Computed values

Zr2Ni2Sn [P42/mnm] was studied in r²SCAN, where its DOS near EF (about ±0.4 eV) equals 0.518 states/eV per atom.
A neutral H interstitial in Mo2CSi [P-6m2] (36-atom cell) was studied in TASK, where its DOS near EF (about ±0.4 eV) equals 0.385 states/eV per atom.
Li substituting for Mg in MgZrRuRh [P4mm] (1 in 8) was studied in HSEsol, where its DOS near EF (about ±0.4 eV) equals 0.339 states/eV per atom.
Within LDA, a neutral Mg vacancy in MgIn2 [I4/mmm] (27-atom cell) is found to have a DOS near EF (about ±0.4 eV) of 0.432 states/eV per atom.
A neutral Cu vacancy in Ir2CuAl4 [R-3m] (49-atom cell) was studied in TASK, where its DOS near EF (about ±0.4 eV) equals 0.241 states/eV per atom.
Within r²SCAN, a neutral Ba vacancy in Ba2LaFe3O9 [P-3m1] (45-atom cell) is found to have a DOS near EF (about ±0.4 eV) of 0.166 states/eV per atom, a spin polarization ratio near the Fermi energy of 34.51 %, a net magnetic moment of the simulation cell (spin only) of 36.95 μB and a maximum local spin moment of 3.539 μB.
ordered W0.2Mo0.8Rh [P4/mmm] was studied in PBEsol, where its DOS near EF (about ±0.4 eV) equals 0.630 states/eV per atom.
InTe-II was studied in r2SCAN+SOC, where its DOS near EF (about ±0.4 eV) equals 0.432 states/eV per atom.
Within r²SCAN, AgPd5Al9 [R3] is found to have a DOS near EF (about ±0.4 eV) of 0.206 states/eV per atom and a formation energy referenced to the P-3m1 phases of Ag2Al3 and Pd2Al3 of -18.92 meV atom⁻¹.
Within r2SCAN+rVV10, CrIr [P-6m2] is found to have a DOS near EF (about ±0.4 eV) of 0.881 states/eV per atom.
O substituting for B in tetragonal Fe2B [I4/mcm] (12.5% O) was studied in PBEsol, where its DOS near EF (about ±0.4 eV) equals 0.815 states/eV per atom, its spin polarization ratio near the Fermi energy equals -18.49 %, its net magnetic moment of the simulation cell (spin only) equals 30.23 μB and its maximum local spin moment equals 2.113 μB.
MgYCu [P-62m] was studied in HSE06, where its DOS near EF (about ±0.4 eV) equals 0.697 states/eV per atom.
Within HSE06, the neutral point defect Ca_Ba in Ba2Sr2Ca3 [R-3m] (28-atom cell) is found to have a DOS near EF (about ±0.4 eV) of 1.220 states/eV per atom.
CoPt4 [I4/mmm] was studied in PBEsol, where its DOS near EF (about ±0.4 eV) equals 1.264 states/eV per atom, its spin polarization ratio near the Fermi energy equals -16.01 % and its maximum local spin moment equals 1.969 μB.
The point defect Au_Pd (site 1 of 4) in CoPdNi [P3m1] (25% Au) was studied in r²SCAN (remark: doubtful), where its DOS near EF (about ±0.4 eV) equals 0.988 states/eV per atom and its net magnetic moment of the simulation cell (spin only) equals 11.94 μB.
Pt substituting for Ag (site 1 of 2) in AuAg2Sn [I-4m2] (1 in 16) was studied in HISS, where its DOS near EF (about ±0.4 eV) equals 0.186 states/eV per atom.
The point defect Ni_Cu in Zr2CuTe4 [I41/amd] (1 in 4) was studied in PBEsol, where its DOS near EF (about ±0.4 eV) equals 0.488 states/eV per atom.
Within HSE06, Rh5Al [Cmmm] is found to have a DOS near EF (about ±0.4 eV) of 0.740 states/eV per atom.
Mn2FeAl [Fm-3m] was studied in r²SCAN (remark: not the ground state), where its DOS near EF (about ±0.4 eV) equals 0.774 states/eV per atom, its spin polarization ratio near the Fermi energy equals -8.45 % and its maximum local spin moment equals 3.178 μB.
Within EV93, the point defect P_N in Ca3GaN [Pm-3m] (1 in 7) (remark: doubtful: the average over energy may be far from the value at the Fermi level itself, and can even change the other way) is found to have a DOS near EF (about ±0.4 eV) of 0.668 states/eV per atom.
The neutral point defect Vac_Pt (site 4 of 4) in YPt9Ga2 [P4/mmm] (24-atom cell) was studied in LDA, where its DOS near EF (about ±0.4 eV) equals 0.587 states/eV per atom.
Within TPSS, a neutral Sc-on-Rh antisite in ScRhNi4 [F-43m] (24-atom cell) is found to have a DOS near EF (about ±0.4 eV) of 1.219 states/eV per atom, a spin polarization ratio near the Fermi energy of -17.95 %, a net magnetic moment of the simulation cell (spin only) of 4.74 μB and a maximum local spin moment of 0.279 μB.
Within mBEEF, Nb2Ta2VAl [C2/m] is found to have a DOS near EF (about ±0.4 eV) of 0.904 states/eV per atom and a formation energy referenced to the R-3m phases of Nb2V3Al and Nb2Ta3Al of -6.388 meV atom⁻¹.
Within MS0, Ta3Sn [Pm-3n] is found to have a DOS near EF (about ±0.4 eV) of 0.964 states/eV per atom.